Calculated properties

crystal & space group & case & theory & remark & result \\
\hline
alpha-aluminum oxide & - & Hf–H complex (Hf_Al–H_i), charge 0, C3 symmetry, local vibrational mode: the 2nd highest of 2, 2-fold degenerate & PBEsol at r²SCAN's lattice & - & harmonic wavenumber 1166 cm-1 \\
4H-SiC & P63mc & B on C's site next to interstitial H, 4H polytype, charge 0, Cs symmetry, local vibrational mode: the highest of 2, mainly a stretch of B-H & RPBE at r²SCAN's lattice & - & harmonic wavenumber 2492 cm-1 \\
Si(001)-2×1 with all other surface sites capped by H & - & gain peak (mostly the symmetric stretch of H bonded to B and Si) in the infrared difference spectrum (after less before, reacting groups only, field normal to the surface, 20 cm-1 line width) of the step B2H6(g) → BH3* + BH3(g) (at the two atoms of one dimer (bare Si and bare Si)), 2.4 nm² surface cell & r²SCAN+rVV10 & the product may have lower forms & harmonic wavenumber 1730 cm-1 \\
Ge(100)-(2×1) surface made up of H–Ge–Ge–OH dimers with all OH groups on one side of the row & - & gain peak (mostly the N-C stretch of CH3 bonded to N; the lower in wavenumber of 2 such) in the infrared difference spectrum (after less before, reacting groups only, field normal to the surface, 20 cm-1 line width) of the step O-H* + Hf(NEtMe)4 → O-Hf(NEtMe)3* + HNEtMe, 1.3 nm² surface cell & r²SCAN+rVV10 & the product may have lower forms & harmonic wavenumber 1140 cm-1 \\
beta-silicon nitride & - & C–H complex (C_Si–H_i), charge -3, C1 symmetry, local vibrational mode: the highest of 3 found about its light atoms, mainly a stretch of C-H & r2SCAN & further local modes may be missing & harmonic wavenumber 3246 cm-1; harmonic frequency with the defect's H replaced by D 2382 cm-1; ω_harm (¹²C → ¹³C at the defect's C) 3237 cm-1 \\
amorphous SiO2 with 4.1 OH/nm² & - & band of the skeletal bend at N bonded to two C and Hf (mixed with the skeletal bend at Hf bonded to three N and O; 2 modes per cell) at the reacting site after the step O-H* + Hf(NEtMe)4 → O-Hf(NEtMe)3* + HNEtMe, 1.5 nm² surface cell & r²SCAN+rVV10 & such values missed their lab check in r2SCAN+rVV10; one small patch, and a learned potential made the glass; the product may have lower forms; less sure, as it couples to atoms that were held & ω_harm (intensity-weighted mean) 425 cm-1; harmonic wavenumber ν̃ of the deuterated analogue (D instead of H) 386 cm-1 \\
hafnium silicate (HfSiO4) & No. 141 & F–vacancy complex (F_O–V_Hf), charge -3, Cs symmetry, local vibrational mode: the only one, mainly a stretch of Si-F, in a phonon gap & RPBE at r²SCAN's lattice & its lab check passed, but had no case like this & harmonic wavenumber 812 cm-1 \\
hydroxylated (-111) surface of monoclinic ZrO2 with 4.5 bridging OH groups per nm² & - & band of the bend of OH bonded to two Zr (the higher in wavenumber of 2 such; 5 modes per cell) at the reacting site before the step O-H* + HfCl4 → O-HfCl3* + HCl, 1.3 nm² surface cell & r²SCAN+rVV10 & such values missed their lab check in r2SCAN+rVV10 & ω_harm (intensity-weighted mean) 773 cm-1; harmonic wavenumber ν̃ of the deuterated analogue (D instead of H) 577 cm-1 \\
hydroxylated monoclinic HfO2(-111) with terminal and bridging OH densities of 2.3 and 2.3 nm⁻² respectively & - & band of the antisymmetric Mo-O stretch of O bonded to Hf and Mo (mixed with the bend of OH bonded to two Hf; 3 modes per cell) at the reacting site after the step O-H* + MoO2Cl2 → O-MoO2Cl* + HCl, 1.3 nm² surface cell & r²SCAN+rVV10 & such values missed their lab check in r2SCAN+rVV10; the product may have lower forms & ω_harm (intensity-weighted mean) 815 cm-1; harmonic wavenumber ν̃ of the deuterated analogue (D instead of H) 728 cm-1 \\
InGaZnO4 & P2/m & N on O's site next to N on O's site, Ga and Zn ordered in rows, charge -1, C1 symmetry, local vibrational mode: the 2nd highest of 2 & RPBE at r²SCAN's lattice & its lab check passed, but had no case like this; may lie within the host's longitudinal optical band & harmonic wavenumber 687 cm-1 \\
bare ruthenium (0001) substrate & - & band of the in-plane vibration of H bonded to three Ru (the higher in wavenumber of 2 such; one mode per cell) at the reacting site after the step NH3 → NH2* + H* (NH3 dissociates at a bond to H), 1.0 nm² surface cell & r²SCAN+rVV10 & such values missed their lab check in r2SCAN+rVV10; the product may have lower forms & harmonic wavenumber 858 cm-1; harmonic wavenumber ν̃ of the deuterated analogue (D instead of H) 609 cm-1 \\
wurtzite gallium nitride & - & N-on-Ga antisite (N_Ga), charge +2, Cs symmetry, local vibrational mode: the 3rd highest of 7 & r2SCAN & - & harmonic wavenumber 863 cm-1; harmonic wavenumber after ¹⁴N → ¹⁵N isotopic substitution at the defect N atom 859 cm-1 \\
hexagonal La2O3 & P-3m1 & N on O's site next to interstitial H, charge 0, at a 6-fold site of O, C3v symmetry, local vibrational mode: the highest of 2, mainly a stretch of N-H & HSE06 at r²SCAN's lattice & - & harmonic wavenumber 3430 cm-1 \\
HfZrO4 & Pc & interstitial H next to interstitial O, polar orthorhombic phase, Hf and Zr in alternate (001) planes, charge -3, C1 symmetry, local vibrational mode: the 2nd highest of 4 & r2SCAN & - & harmonic wavenumber 1238 cm-1; harmonic vibrational frequency (96-site supercell, single k-point) 1263 cm-1; harmonic frequency with the defect's H replaced by D 899 cm-1 \\
Si0.5Ge0.5(100), with OH on each dimer's Si and H on its Ge, on alternate sides of the row & - & band of the Ge-H stretch of GeH bonded to three Si (one mode per cell), 1.2 nm² surface cell & r²SCAN+rVV10 & one random arrangement of the alloy & harmonic wavenumber 2039 cm-1; anharmonic vibrational frequency in the Morse approximation 1958 cm-1; harmonic wavenumber ν̃ of the deuterated analogue (D instead of H) 1452 cm-1 \\
hydroxylated bixbyite In2O3(111) slab carrying 3.4 bridge-bonded OH per nm² & - & band of the symmetric Hf-Cl stretch of Cl bonded to Hf (one mode per cell) at the reacting site after the step O-H* + HfCl4 → O-HfCl3* + HCl, 1.8 nm² surface cell & r²SCAN+rVV10 & such values missed their lab check in r2SCAN+rVV10; the product may have lower forms; less sure, as it couples to atoms that were held & harmonic wavenumber 332 cm-1; harmonic wavenumber ν̃ of the deuterated analogue (D instead of H) 327 cm-1 \\
H-covered In0.5Ga0.5P(001)-2×2 & - & band of the symmetric P-H stretch of PH2 bonded to P (one mode per cell) at the reacting site after the step PH3(g) + H* → PH2* + H2(g) (at a surface P atom; with one H on each dimer), 1.3 nm² surface cell & r²SCAN+rVV10 & the product may have lower forms & harmonic wavenumber 2365 cm-1; anharmonic vibrational frequency in the Morse approximation 2273 cm-1; harmonic wavenumber ν̃ of the deuterated analogue (D instead of H) 1696 cm-1 \\
gaseous TaOF2 & - & name: difluorooxotantalum & ωB97X-D3(BJ) & - & harmonic frequency 1 of 6 (lowest to highest) 21 cm-1; harmonic frequency 2 of 6 (lowest to highest) 164 cm-1; harmonic frequency 3 of 6 (lowest to highest) 253 cm-1; harmonic frequency 4 of 6 (lowest to highest) 664 cm-1; harmonic frequency 5 of 6 (lowest to highest) 675 cm-1; harmonic frequency 6 of 6 (lowest to highest) 1038 cm-1 \\
gaseous MoO(OH)⁻ & - & triplet, anion of: hydroxooxomolybdenum & ωB97X-D3(BJ) & - & harmonic frequency 1 of 6 (lowest to highest) 148 cm-1; harmonic frequency 2 of 6 (lowest to highest) 290 cm-1; harmonic frequency 3 of 6 (lowest to highest) 475 cm-1; harmonic frequency 4 of 6 (lowest to highest) 622 cm-1; harmonic frequency 5 of 6 (lowest to highest) 974 cm-1; harmonic frequency 6 of 6 (lowest to highest) 3967 cm-1 \\
amorphous Ta2O5 with 4.7 OH/nm² & - & band of the Ta-O stretch of OH bonded to Ta (mixed with the bend of OH bonded to Ta; the lower in wavenumber of 2 such; one mode per cell), 1.3 nm² surface cell & r²SCAN+rVV10 & such values missed their lab check in r2SCAN+rVV10; one small patch, and a learned potential made the glass; less sure, as it couples to atoms that were held & harmonic wavenumber 576 cm-1; harmonic wavenumber ν̃ of the deuterated analogue (D instead of H) 571 cm-1 \\
gaseous HN3⁺ & - & doublet, cation of: hydrazoic acid & ωB97X-D3(BJ) & - & harmonic frequency 1 of 6 (lowest to highest) 450 cm-1; harmonic frequency 2 of 6 (lowest to highest) 477 cm-1; harmonic frequency 3 of 6 (lowest to highest) 939 cm-1; harmonic frequency 4 of 6 (lowest to highest) 1276 cm-1; harmonic frequency 5 of 6 (lowest to highest) 2153 cm-1; harmonic frequency 6 of 6 (lowest to highest) 3316 cm-1 \\
gaseous Zr(O)H & - & name: hydridooxozirconium & ωB97X-D3(BJ) & - & harmonic frequency 1 of 3 (lowest to highest) 522 cm-1; harmonic frequency 2 of 3 (lowest to highest) 1004 cm-1; harmonic frequency 3 of 3 (lowest to highest) 1655 cm-1 \\